DFT results

- low-density amorphous structure of InGaZnO₄ at 4.75 grams per cubic centimetre, Ga atom (bonded to 4 O at 1.81 to 1.87 Å), defect-free, melt-quenched sample 2: HSE06 on r²SCAN geometries (remark: such values missed their lab check; a learned potential made the glass) quadrupole interaction constant C_Q of the ⁷¹Ga nucleus 15.9 MHz